Simulation summary

Calculations on the conversion of adsorbed Rh(acac)(CO)<sub>2</sub> into Rh(CH<sub>3</sub>C(O)CHC(CH<sub>2</sub>)O)(CO)<sub>2</sub>* and H* on Rh(211) pre-covered with 7.9 NH species nm⁻² (1.78 nm² cell, acac: acetylacetonate) with RPBE//rev-vdW-DF2 (remark: it binds differently on the clean surface) yield a change in transition-state energy from the clean surface, with both energies relative to the gas of 2.94 eV.